Simulation summary

Task: estimate the r2SCAN+D3(BJ)-ATM result for In3AlAs2Sb2 (P3m1, no. 156) (remark: doubtful: it includes the strain energy of another functional's geometry).
Answer: formation energy per atom -0.26 eV per atom